* bare rhodium (111) substrate, band of the C-H stretch of CH3 bonded to N (the lower in wavenumber of 2 such; 2 modes per cell) at the reacting site before the step NMe2* + H* → HNMe2 (earlier: HNMe2 dissociates at a bond to H), cell covering 1.0 square nanometres: r2SCAN+rVV10 (remark: not checked against measurements) infrared intensity (per cell, field normal to the surface) 4.4 km/mol